Crystal, Space group, Theory, Elastic stiffness coefficient c44 [GPa]
HfTiSi2O8, I-4m2, MACE-MPA-0 (machine-learned potential), 92.73